First-principles data

orthorhombic Co1 Ir5 Ta2 (Amm2, orthorhombic)
functional: DFT-r2SCAN
second-order elastic constant C$_{11}$: 621 GPa
second-order elastic constant C$_{12}$: 164 GPa
second-order elastic constant C$_{13}$: 192 GPa
second-order elastic constant C$_{22}$: 590 GPa
second-order elastic constant C$_{23}$: 193 GPa
second-order elastic constant C$_{33}$: 573 GPa

hexagonal Au2 Ga1 Mg1 (P6$_3$/mmc, hexagonal)
functional: DFT-r2SCAN
second-order elastic constant C$_{11}$: 171 GPa
second-order elastic constant C$_{12}$: 91.1 GPa
second-order elastic constant C$_{13}$: 71.8 GPa
second-order elastic constant C$_{33}$: 156 GPa
second-order elastic constant C$_{44}$: 37.4 GPa

Rb2VBr2Cl4 (I4/mmm)
functional: r2SCAN+U+rVV10
second-order elastic constant C$_{11}$: 34.1 GPa
second-order elastic constant C$_{12}$: 7.4 GPa
second-order elastic constant C$_{13}$: 13.7 GPa
second-order elastic constant C$_{33}$: 26.2 GPa
second-order elastic constant C$_{44}$: 12.5 GPa
second-order elastic constant C$_{66}$: 2.5 GPa

monoclinic C$_{10}$H$_8$Cl$_2$Cu$_2$N$_2$ (P2$_1$/c, monoclinic)
functional: r2SCAN+rVV10
second-order elastic constant C$_{11}$: 29.7 GPa
second-order elastic constant C$_{12}$: 11.0 GPa
second-order elastic constant C$_{13}$: 13.1 GPa
second-order elastic constant C$_{22}$: 49.8 GPa
second-order elastic constant C$_{23}$: 12.8 GPa
second-order elastic constant C$_{33}$: 26.0 GPa

monoclinic As3 Bi1 Se2 Y6 (C2/m, monoclinic)
functional: r2SCAN+rVV10
second-order elastic constant C$_{11}$: 178 GPa
second-order elastic constant C$_{12}$: 26.1 GPa
second-order elastic constant C$_{13}$: 31.9 GPa
second-order elastic constant C$_{22}$: 146 GPa
second-order elastic constant C$_{23}$: 66.8 GPa
second-order elastic constant C$_{33}$: 138 GPa

tetragonal Mg1 Rh1 Zn2 (I4/mmm, tetragonal)
functional: DFT-r2SCAN
second-order elastic constant C$_{11}$: 143 GPa
second-order elastic constant C$_{12}$: 118 GPa
second-order elastic constant C$_{13}$: 99.6 GPa
second-order elastic constant C$_{33}$: 174 GPa
second-order elastic constant C$_{44}$: 75.3 GPa
second-order elastic constant C$_{66}$: 90.6 GPa

LaAu4Al8Si (P4mm)
functional: DFT-r2SCAN
second-order elastic constant C$_{11}$: 179 GPa
second-order elastic constant C$_{12}$: 69.7 GPa
second-order elastic constant C$_{13}$: 84.2 GPa
second-order elastic constant C$_{33}$: 171 GPa
second-order elastic constant C$_{44}$: 64.7 GPa
second-order elastic constant C$_{66}$: 40.3 GPa

tetragonal Ga2 Mg1 Sc1 (P4/mmm, tetragonal)
functional: DFT-r2SCAN
second-order elastic constant C$_{11}$: 145 GPa
second-order elastic constant C$_{12}$: 22.4 GPa
second-order elastic constant C$_{13}$: 45.6 GPa
second-order elastic constant C$_{33}$: 157 GPa
second-order elastic constant C$_{44}$: 63.6 GPa
second-order elastic constant C$_{66}$: 68.3 GPa